Crystal & Case & Theory & Remark & Result \\
\hline
wurtzite-phase Al$_{0.67}$Sc$_{0.33}$N(0001) layer between two platinum (111) contacts held at the same potential & 8 cation planes thick, ordered alloy with zigzag chains of the rarer cation, fcc Pt strained to fit the film, abrupt single-domain model, with Ga in place of all the outermost cations at its top interface, polarized toward the top interface & PBEsol on r2SCAN+rVV10 geometries & the same calculation in HSE06 missed its lab check & electron barrier (interface that the polarization points away from) 1.47 eV; electron barrier (interface that the polarization points toward) 1.92 eV; hole barrier (interface that the polarization points away from) 1.33 eV; hole barrier (interface that the polarization points toward) 0.88 eV \\
MFM capacitor at 0 V (ferroelectric: tetragonal P4mm KNbO$_{3}$ (001), both electrodes: Ag (001)) & 17 cation planes thick, ending in NbO2, fcc Ag strained to fit the film, started as one domain, polarity named as it started & spin-polarized r2SCAN+rVV10 on geometries relaxed without spin & the same calculation in HSE06 missed its lab check; the film split into two opposed domains, so its polarization and field are only means; sensitive to the k-mesh; carriers spilled into the film in r2SCAN+rVV10, so barriers and fields reflect a pinned band edge, not the interface; rough, as the potential in the film isn't linear & electron barrier (interface that the polarization points away from) -0.48 eV; electron barrier (interface that the polarization points toward) -0.41 eV; hole barrier (interface that the polarization points away from) 2.42 eV; hole barrier (interface that the polarization points toward) 2.36 eV \\
orthorhombic (Pca2_1) Hf$_{0.5}$Zr$_{0.5}$O$_{2}$(111) ferroelectric capacitor with Ru(0001) electrodes at zero bias & film of 6 cation layers, cation-ordered alloy, lattice-matched hcp Ru, sharp interfaces and one domain, cubic fluorite as the P = 0 reference, first metal plane of the top electrode made of Ta, P down, away from the top interface & HSE06 band edges on the r2SCAN+rVV10 line-up & this method missed its lab check; an electrode reconstructed & electron barrier (interface that the polarization points away from) 1.69 eV; electron barrier (interface that the polarization points toward) 2.45 eV; hole barrier (interface that the polarization points away from) 4.05 eV; hole barrier (interface that the polarization points toward) 3.28 eV \\
a shorted capacitor of tetragonal (P42/nmc) ZrO2 (100) between O-ended IrO2(100) electrodes & 8 cation planes thick, clamped to the polar phase's lattice, pseudocubic indices, fourfold axis in the plane along the polar phase's long axis, rutile IrO2 strained to fit the film, single domain & RPBE on r2SCAN+rVV10 geometries & the same calculation in HSE06 missed its lab check & electron barrier (mean of both interfaces) 2.10 eV; hole barrier (mean of both interfaces) 1.94 eV \\
orthorhombic (Pca2_1) ZrO$_{2}$(001) ferroelectric capacitor with W(110) electrodes at zero bias & 8 cation planes thick, bcc W strained to fit the film, abrupt single-domain model, polarization counted from cubic fluorite, with 1 O removed for each outermost cation at its top interface, polarized away from the top interface & HSE06 band edges on the r2SCAN+rVV10 line-up & this method missed its lab check & electron barrier (interface that the polarization points away from) 1.70 eV; electron barrier (interface that the polarization points toward) 2.33 eV; hole barrier (interface that the polarization points away from) 3.86 eV; hole barrier (interface that the polarization points toward) 3.23 eV \\
short-circuited TaN(111)/Hf$_{0.5}$Zr$_{0.5}$O$_{2}$(001)/TaN(111) capacitor with Ta-terminated electrodes and monoclinic P21/c Hf$_{0.5}$Zr$_{0.5}$O$_{2}$ & 8 cation planes thick, ordered alloy, clamped to the polar phase's lattice, twofold axis a along the polar phase's long axis, rock-salt TaN strained to fit the film, abrupt single-domain model & RPBE on r2SCAN+rVV10 geometries & the same calculation in HSE06 missed its lab check & electron barrier (mean of both interfaces) 0.35 eV; hole barrier (mean of both interfaces) 3.59 eV \\
a shorted capacitor of polar (Pca21) Hf0.5Zr0.5O2 (001) between Mo(110) electrodes & 8 cation planes thick, ordered alloy, bcc Mo strained to fit the film, abrupt single-domain model, polarization counted from cubic fluorite, with Ti in place of the metal of the electrode's first plane at its top interface, polarized toward the top interface & spin-polarized r2SCAN+rVV10 on geometries relaxed without spin & the same calculation in HSE06 missed its lab check; a band edge is near the Fermi level in r2SCAN+rVV10, so carriers may spill into the film; electrons in the film probably pin an interface's barrier & electron barrier (interface that the polarization points away from) 1.45 eV; electron barrier (interface that the polarization points toward) 0.28 eV; hole barrier (interface that the polarization points away from) 3.14 eV; hole barrier (interface that the polarization points toward) 4.31 eV \\
(001) slab of Hf$_{0.5}$Zr$_{0.5}$O$_{2}$ in the monoclinic P21/c phase between shorted Pt(110) capacitor plates & 8 cation planes thick, ordered alloy, clamped to the polar phase's lattice, twofold axis a along the polar phase's long axis, fcc Pt strained to fit the film, abrupt single-domain model & TASK on r2SCAN+rVV10 geometries & the same calculation in HSE06 missed its lab check; the electrode is strained by up to 5.7%; an electrode reconstructed & electron barrier (mean of both interfaces) 2.44 eV; hole barrier (mean of both interfaces) 2.70 eV \\
orthorhombic (Pca2_1) HfO$_{2}$(001) ferroelectric capacitor with Mo(110) electrodes at zero bias & 8 cation planes thick, bcc Mo strained to fit the film, abrupt single-domain model, polarization counted from cubic fluorite, with 1/2 N added for each outermost cation at its top interface, polarized away from the top interface & PBEsol on r2SCAN+rVV10 geometries & the same calculation in HSE06 missed its lab check & electron barrier (interface that the polarization points away from) 1.65 eV; electron barrier (interface that the polarization points toward) 2.07 eV; hole barrier (interface that the polarization points away from) 2.75 eV; hole barrier (interface that the polarization points toward) 2.33 eV \\
wurtzite-phase Al$_{0.67}$Sc$_{0.33}$N(0001) layer between two molybdenum (110) contacts held at the same potential & 8 cation planes thick, ordered alloy with zigzag chains of the rarer cation, bcc Mo strained to fit the film, abrupt single-domain model, with Pt in place of the metal of the electrode's first plane at its top interface, polarized toward the top interface & TASK on r2SCAN+rVV10 geometries & the same calculation in HSE06 missed its lab check; an electrode reconstructed & electron barrier (interface that the polarization points away from) 1.36 eV; electron barrier (interface that the polarization points toward) 2.00 eV; hole barrier (interface that the polarization points away from) 2.64 eV; hole barrier (interface that the polarization points toward) 2.00 eV \\
short-circuited HfN(111)/Al$_{0.75}$Y$_{0.25}$N(0001)/HfN(111) capacitor with a wurtzite film and N-terminated electrodes & 8 cation planes in the film, cation-ordered with zigzag chains of the minority species, lattice mismatch taken up by straining the rock-salt HfN, sharp-interface monodomain model & LDA on r2SCAN+rVV10 geometries & the same calculation in HSE06 missed its lab check; an electrode reconstructed & electron barrier (interface that the polarization points away from) 2.23 eV; electron barrier (interface that the polarization points toward) 1.51 eV; hole barrier (interface that the polarization points away from) 0.60 eV; hole barrier (interface that the polarization points toward) 1.32 eV \\
Al(001) top electrode / P4mm BaTiO$_{3}$(001) / SrO-terminated SrRuO$_{3}$(001) bottom electrode stack under short-circuit conditions & 17-cation-plane film with TiO$_{2}$ terminations, cubic-perovskite SrRuO$_{3}$ and fcc Al matched to the film in-plane lattice, sharp interfaces, single domain, P pointing toward the bottom interface & LDA on r2SCAN+rVV10 geometries & the same calculation in HSE06 missed its lab check; an electrode reconstructed; sensitive to spin; carriers spilled into the film in r2SCAN+rVV10, so barriers and fields reflect a pinned band edge, not the interface & electron barrier (interface that the polarization points away from) -0.30 eV; electron barrier (interface that the polarization points toward) 0.03 eV; hole barrier (interface that the polarization points away from) 2.08 eV; hole barrier (interface that the polarization points toward) 1.75 eV \\
short-circuited IrAl(001)/Zn$_{0.67}$Mg$_{0.33}$O(0001)/IrAl(001) capacitor with a wurtzite film and Al-terminated electrodes & N = 8 cation planes, zigzag-chain ordering of the minority cation, IrAl (CsCl type) strained to the film, monodomain & HSE06 band edges on the r2SCAN+rVV10 line-up & this method missed its lab check; the electrode is strained by up to 6.2%; an interface reacted; a band edge is near the Fermi level in r2SCAN+rVV10, so carriers may spill into the film & electron barrier (interface that the polarization points away from) -0.44 eV; electron barrier (interface that the polarization points toward) 0.23 eV; hole barrier (interface that the polarization points away from) 3.88 eV; hole barrier (interface that the polarization points toward) 3.21 eV \\
orthorhombic (Pca2_1) HfO$_{2}$(001) ferroelectric capacitor with W(110) electrodes at zero bias & 8 cation planes thick, bcc W strained to fit the film, abrupt single-domain model, polarization counted from cubic fluorite, with 1/2 O added and 1/2 H added for each outermost cation at its top interface, polarized away from the top interface & LDA on r2SCAN+rVV10 geometries & the same calculation in HSE06 missed its lab check & electron barrier (interface that the polarization points away from) 1.66 eV; electron barrier (interface that the polarization points toward) 1.96 eV; hole barrier (interface that the polarization points away from) 2.64 eV; hole barrier (interface that the polarization points toward) 2.34 eV \\
short-circuited IrAl(001)/Ga$_{0.67}$Sc$_{0.33}$N(0001)/IrAl(001) capacitor with a wurtzite film and Al-terminated electrodes & single-domain ordered alloy film of 8 cation planes, less abundant cation in zigzag chains, atomically sharp contacts to CsCl-type IrAl strained to the film & r2SCAN+rVV10 & the same calculation in HSE06 missed its lab check & electron barrier (interface that the polarization points away from) 0.64 eV; electron barrier (interface that the polarization points toward) 1.93 eV; hole barrier (interface that the polarization points away from) 2.85 eV; hole barrier (interface that the polarization points toward) 1.57 eV \\